Calculated properties

Be3ZnS3Se in No. 156 / SevenNet-0+D3(BJ) (machine-learned potential) (remark: without LO-TO splitting) / top zone-centre optical mode 630 cm⁻¹
Zr2CoSi2 in No. 71 / MACE-MPA-0 (machine-learned potential) / K0 152 GPa